Simulation summary

r2SCAN+rVV10 predicts that ethanol adsorbed on clean Mo(110) (adsorbed as the whole molecule, 0.89 per square nanometre) has a surface deformation energy of 0.09 eV, an energy cost of distorting the adsorbate from its free geometry to its adsorbed geometry of 0.07 eV, an adsorbate-surface interaction energy E_int at the adsorbed geometry of -1.25 eV and a nonlocal correlation contribution to the adsorption energy (dispersion) of -0.31 eV.
LAK ΔSCF on r2SCAN geometries gives an In atom (with a share of the trapped electrons; neighbours O at 2.02, 2.20 and 2.24 Å; nearest metal In at 2.77 Å; 2.14 Å from the defect) at an O vacancy holding one H (charge -1; as H on metal; the missing O was bonded to 2 In and 1 Zn; nearest metals In at 2.1 Å, In at 2.1 Å, Zn at 2.2 Å, Zn at 2.7 Å and Zn at 3.6 Å) in reduced-density amorphous InGaZnO4 (ρ = 4.75 g cm⁻³) (remark: not checked against measurements; a learned potential made the glass; metals trap two of the electrons, and in HSE06 such forms are almost never as stable as charge +1; without the cell's charged background, about 0.2 eV higher per unit of positive charge) an indium 3d core-level binding energy minus its mean value in the film without defects of 0.01 eV.